First-principles data

Q: What does r2SCAN give for an extra antimony atom in organosilicate glass (SiCOH) in which every Si bears one methyl group (charge +2, mean over cells' lowest sites) (remark: this method missed its lab check; the glass is a bond-switching model)?
A: The d<sub>min</sub>(Sb–X), X = any neighbouring atom is 2.23 angstrom.

Q: What does r2SCAN give for a single interstitial Sb atom in a-Si<sub>3</sub>N<sub>4</sub> (charge +2, mean over cells' lowest sites) (remark: this method missed its lab check; a learned potential made the glass; the guest binds to a flaw of the glass in some cells)?
A: The d<sub>min</sub>(Sb–X), X = any neighbouring atom is 2.09 angstrom.

Task: estimate the r2SCAN result for a single interstitial Sb atom in a-Al<sub>2</sub>O<sub>3</sub> (charge +2, mean over cells' lowest sites) (remark: this method missed its lab check; a learned potential made the glass).
Answer: d<sub>min</sub>(Sb–X), X = any neighbouring atom 2.03 angstrom